DFT results

* tetragonal InP<sub>3</sub>S<sub>12</sub>Sb<sub>2</sub> (space group I-4): r2SCAN+rVV10 density 3.06 g/cc, ΔE vs. competing phases 79 meV/atom, cohesive energy E<sub>c</sub> 3.40 eV atom⁻¹